First-principles data

Q: What does r²SCAN+rVV10 give for the etch step Br(g) → Br (on its neighbour Si), with the surface's Si-Si parted (the first reaction of Br• near the Si-Si dimer bond of (*Si)2(*SiF)SiF) on Si(100)(2×1)-F, one F atop each dimer atom (1.18 nm^2 surface supercell) (remark: its electronic state is in doubt; other bonds change too; the etchant has already bound at the start; the saddle may be that of another motion)?
A: The Si-Br distance at the transition state (a bond that the reaction forms) is 2.67 Å and the lower bound on the transition state's imaginary frequency is 126 cm-1.